DFT (PBEsol) predicts that substitutional platinum on the iridium site in D019 Ir3Mo (1/18 substitution) has a substitution energy of 0.3 eV.
r2SCAN meta-GGA predicts that substitutional aluminum on the silicon site in PdTiSi (Pnma, #62) (1/8 substitution) has a substitution energy of 0.9 eV.
DFT (PBEsol) predicts that substitutional lead on the tin site in Sn4AgPd (P4/mmm, #123) (1/16 substitution) has a substitution energy of 0.3 eV.
DFT (PBEsol) predicts that In substituting for Sn in Sr4SnO6 (R-3c) (1 in 4) has a substitution energy of 2.5 eV.
r2SCAN meta-GGA gives Ge substituting for P in In2GaPAs2 (P1) (1 in 6) a substitution energy of 1.5 eV.
DFT (PBEsol) gives substitutional lanthanum on the titanium site in TiO2-II (Pbcn, #60) (1/8 substitution) a substitution energy of 2.5 eV.
r2SCAN meta-GGA gives substitutional nitrogen on the carbon site in AlGaTa4C2 (P-6m2, #187) (1/8 substitution) a substitution energy of -0.3 eV.
r2SCAN+SOC gives substitutional arsenic on the silicon site (next to 3 Si, 5 Ta and 2 V) in V2Ta4Si5 (C2/c, #15) (1/20 substitution) (remark: doubtful: it includes the strain energy of another functional's geometry) a substitution energy of 0.6 eV.
DFT-LDA predicts that Zn substituting for Al (next to 4 P) in Al4NP3 (Amm2) (1 in 24) (remark: doubtful: it includes the strain energy of another functional's geometry) has a substitution energy of 1.5 eV.
DFT (PBEsol) gives Na substituting for Ti (15-fold site) in Ti5Si3 (P63/mcm) (1 in 20) a substitution energy of 3.0 eV.
r2SCAN meta-GGA predicts that substitutional germanium on the indium site (next to 2 P and 2 Te) in In3AgP2Te2 (P-4m2, #115) (1/12 substitution) has a substitution energy of 1.5 eV.
vdW-DF predicts that substitutional tantalum on the molybdenum site (next to 4 S and 2 Se) in VMoS3Se (P1, #1) (1/4 substitution) (remark: doubtful: it includes the strain energy of another functional's geometry) has a substitution energy of -0.8 eV.
HSE06 hybrid DFT gives substitutional bromine on the chlorine site (next to 1 V) in VK2Cl3F (Immm, #71) (1/15 substitution) (remark: not the ground state) a substitution energy of 0.4 eV.
MACE-MPA-0 (machine-learned potential) predicts that substitutional iridium on the strontium site in cubic TiSrO3 (1/8 substitution) (remark: doubtful: the cell's symmetry or starting geometry may have kept it from a lower structure) has a substitution energy of 11.0 eV.
SCAN+rVV10 predicts that substitutional tantalum on the niobium site in VNbO5 (Pnma, #62) (1/4 substitution) (remark: doubtful: it includes the strain energy of another functional's geometry) has a substitution energy of -0.5 eV.
DFT-LDA gives substitutional gallium on the selenium site (site 1 of 2) in SeS2 (P1, #1) (1/12 substitution) (remark: doubtful: it relaxed to a cell whose proportions differ from the given one's by over 8%) a substitution energy of 0.1 eV.